Simulation summary

HSE12s run on TaMo (100) surface in P4/nmm, no. 129, 9.6 Å thick finished: computed band gap = 0.00 eV
DFT-HSE06 run on Zr2Ti2CrN5 in I4/mmm, no. 139 finished: computed band gap = 0.00 eV
vdW-DF2 run on Hf2Nb2Zn in I4/mmm finished: computed band gap = 0.00 eV
DFT-HSE06 run on Ba2ZnAl2 (010) surface in Immm, no. 71, 10.3 Å thick finished: computed band gap = 0.00 eV
BLYP run on Ca3La4, (101)-cut slab, around 11 Å thick, {771} surface in the parent cubic setting, substitutional Sr on the outermost Ca sites finished: computed band gap = 0.00 eV
HISS run on FeCo4Ge, (100)-cut slab, with a thickness of about 15 Å, orientation given in the ordered crystal's own axes finished: computed band gap = 0.00 eV
r²SCAN+D3(BJ)-ATM+SOC run on LiBa2AgP2 in P-6m2, (11-20) surface, 11.1 Å film finished: computed band gap = 0.85 eV
optB88-vdW run on La4YIn5 in P4/mmm, (110) surface, 5.4 Å film finished: computed band gap = 0.00 eV
HSEsol run on Ni6TiSi3Ge in Amm2, no. 38 finished: computed band gap = 0.00 eV
DFT-HSE06 run on Rb2K2BeAs2 (11-20) surface in R-3m, no. 166, 14.2 Å thick finished: computed band gap = 0.85 eV
HSE06+D3 run on ZrP2O6F2 in P-3m1, no. 164, 2D form, 2-layer stack finished: computed band gap = 6.13 eV
HSE06+D3(BJ) run on Hf3S2SeTe3 in P31m, no. 157 finished: computed band gap = 0.32 eV
LDA (VWN) run on SrCa2Te3 in Immm finished: computed band gap = 1.50 eV
HISS run on K2PtAs2 (100) surface in Cmcm, no. 63, 12.6 Å thick finished: computed band gap = 0.79 eV
TASK run on AlInGa3P5 in Cm finished: computed band gap = 2.43 eV
DFT (LDA) run on Bi2Sb2Te3 in R-3m, (11-20) surface, 8.7 Å film finished: computed band gap = 0.21 eV